{"formula": "CH4N2O", "sg": "Pnma", "xc": "r2SCAN+D3(BJ)", "remark": "doubtful: two programs disagree under rVV10", "atomic volume [Å³/atom]": 7.9}